| crystal | symmetry | case | theory | remark | result |
|---|---|---|---|---|---|
| Sn2Zn3Se2Te3 | Imm2 | - | r2SCAN meta-GGA | - | D(E) averaged from about 0.2 eV below to about 0.2 eV above EF 0.209 states/eV per atom |
| NiCa2AsO6 | I4/m | - | PBE+U | - | largest atomic spin magnetic moment 1.730 μ_B |
| LiLuNiGe | F-43m | - | DFT (PBEsol) | - | mh* (harmonic average over directions) 0.297 m_e; arithmetic mean of the Voigt and Reuss shear moduli 60.89 GPa; Hill-averaged Young's modulus 153.2 GPa; stiffness matrix element C11 172.2 GPa; stiffness matrix element C12 72.16 GPa |
| ZrLi4S4 | I-42m | - | r2SCAN meta-GGA | - | volume per atom 22 Å³/atom |
| Cs2TlCl3 | Immm | - | CAM-B3LYP | - | theoretical minimum vertical band gap 8.023 eV |
| TaNb11 | Cmmm | P = 9 GPa | OFR2 | - | D(E) averaged from about 0.4 eV below to about 0.4 eV above EF 1.367 states/eV per atom |
| ReWMoNbSe8 | Pmm2 | - | OFR2 | doubtful: it includes the strain energy of another functional's geometry | formation enthalpy -0.6 eV atom⁻¹ |
| NiBaGe2 | Cmcm | in the BaNiSn2 lattice | DFT (PBEsol) | - | Debye characteristic temperature from elastic data 162.1 K |